DFT results

With DFT (r2SCAN), we obtain for a NaIBr$_3$(001) slab [P$\bar{1}$, #2] (16.1 Å thick) a computed minimum direct energy gap of 2.036 eV.
Calculations on Pt$_{\mathrm{Bi}}$ in rhombohedral dibismuth triselenide [R$\bar{3}$m, #166] (1 in every 14 substituted) with DFT (LDA) yield a computed largest spacing between adjacent energy levels near the Fermi level of 0.408 eV and a computed energy gap between occupied and unoccupied states of 0.000 eV. In the lab, undoped Bi2Se3 (tetradymite type, R-3m) shows a band gap of 0.28 eV.